[r2SCAN+rVV10] wurtzite Al0.75Sc0.25N with oxygen substituted on 6.25% of anion sites and a compensating cation-vacancy concentration of 2.08% of cation sites, film orientation (0001), +2% biaxial strain, Al35Sc12N45O3 simulation cell, one quasi-random structure (remark: not checked against measurements): lattice constant a = 3.286 Å, lattice constant c = 4.898 Å
[r2SCAN-D4//ωB97X-D3(BJ)] gaseous Ti(OMe)3⁻, singlet, anion of: trimethoxotitanium (remark: more diffuse functions might bind the anion more): electronic energy of the triplet relative to the singlet = 0.24 eV